Calculations on Cu2MgSiSeS3 [Cm] with r2SCAN+rVV10 yield a density of 3.84 g/cm³, an energy above competing phases of 20 meV/atom and a cohesive energy of 4.14 eV/atom.